Crystal  System  Theory  Remark  Result
near-interfacial V_O defect with one N atom added, a-SiO2 on a-InGaZnO4  within non-crystalline InGaZnO4, 0.8 Å from interface no. 1  HSE06  one site in one model; the glass itself may hold the carrier; this method missed its lab check  thermodynamic charge-state transition energy (0/-1) measured from the valence band top of amorphous InGaZnO4 2.18 eV
oxygen vacancy with 2 incorporated hydrogen atoms near the interface of amorphous Al2O3 on amorphous InGaZnO4  within non-crystalline InGaZnO4, 2.5 Å from interface no. 2  r2SCAN  one site in one model; the glass itself may hold the carrier; the passivant doesn't stay bonded at the defect; includes a wider rearrangement of the stack; an unsure charge correction; the same calculation in HSE06 missed its lab check  thermodynamic charge-state transition energy (+4/+2) measured from the valence band top of amorphous InGaZnO4 1.30 eV